DFT results

Within MACE-MPA-0 (machine-learned potential), ZrAuCu (I4mm) is found to have a bulk modulus B0 of 136 GPa.

Al6N4AsP (Cm) was studied in DFT-r2SCAN, where its bulk modulus B0 equals 154 GPa.